First-principles data

r²SCAN run on Pd2AgSn (Fm-3m) finished: lattice constant a = 6.442 Å, calculated density = 10.92 g cm⁻³, nearest-neighbor distance averaged over all atoms = 2.789 Å, closest atom–atom distance = 2.789 Å
r²SCAN run on La2Pt2SbP (P3m1) finished: lattice constant a = 4.414 Å, cell length c = 8.368 Å, calculated density = 9.652 g cm⁻³, nearest-neighbor distance averaged over all atoms = 2.777 Å, closest atom–atom distance = 2.548 Å
r²SCAN+rVV10 run on W2TiMoTe8 (P1), Bi substituting for Mo, 1 out of 4 finished: lattice constant a = 3.619 Å, lattice parameter b = 6.269 Å, cell length c = 14.58 Å, average distance from the impurity site to the 6 nearest atoms = 3.028 Å, volumetric strain based on volume per atom = 2.374 %
r²SCAN run on PtCoNi2Si2 (P4mm) finished: lattice constant a = 3.457 Å, cell length c = 5.958 Å, calculated density = 9.971 g cm⁻³, nearest-neighbor distance averaged over all atoms = 2.273 Å, average distance from Co to its 13 nearest neighbors = 2.701 Å
r²SCAN+D3(BJ) run on Hf2TaS5Te (P3m1), Cl substituting for S (site 4 of 5), 1 in 20 finished: lattice constant a = 3.569 Å, cell length c = 18.27 Å, average distance from the impurity site to the 3 nearest atoms = 2.640 Å, volumetric strain based on volume per atom = -0.248 %
r²SCAN run on Ta2W3Mo2 (C2/m), Hf substituting for Ta, 1 out of 8 finished: lattice constant a = 4.562 Å, lattice parameter b = 3.186 Å, cell length c = 15.97 Å, average distance from the impurity site to the 8 nearest atoms = 2.807 Å, volumetric strain based on volume per atom = 0.507 %
HSE run on MgCd2S2Se (Imm2) finished: lattice constant a = 4.175 Å, lattice parameter b = 4.186 Å, cell length c = 17.64 Å, calculated density = 4.226 g cm⁻³, nearest-neighbor distance averaged over all atoms = 2.527 Å, closest atom–atom distance = 2.471 Å
r²SCAN run on TaNbO5 (C2/m), W substituting for Nb, 1 out of 4 finished: lattice constant a = 13.60 Å, lattice parameter b = 7.710 Å, cell length c = 3.829 Å, average distance from the impurity site to the 6 nearest atoms = 1.946 Å, volumetric strain based on volume per atom = -0.503 %